Simulation summary

Crystal & Symmetry & Theory & Density [g/cm³] & Energy above competing phases [meV/atom] & Cohesive energy [eV/atom] & States at Fermi level [per eV per atom] \\
\hline
PaNiAg4 & P21/m, No. 11 & r2SCAN & 11.43 & 21 & 3.84 & 0.43 \\